Compound  Symmetry  System  Method  Remark  Result
C6Cl3F3  C2/c  -  HSE06+D3(BJ)  -  computed E_g (direct) 4.942 eV
SrPbW₂O₈  I-4, #82  -  PET-MAD-S 1.6 (machine-learned potential)  -  frequency of the lowest Γ-point optical mode (negative values denote imaginary frequencies) 62.03 cm⁻¹
ZrTaAu₈  Cmmm, #65  -  EAM (force field)  doubtful: it relaxed to a cell whose proportions differ from the given one's by over 8%  cell volume per atom 18.1 Å³/atom
TaNbVWTe₈  Cm, #8  under biaxial strain of +1.5% in the (100) plane  r2SCAN  -  mean density of states in a window of roughly ±0.4 eV centred on E_F 0.418 states/eV per atom; spin polarization near the Fermi level -1.76 %; maximum atom-resolved spin moment 1.673 μ_B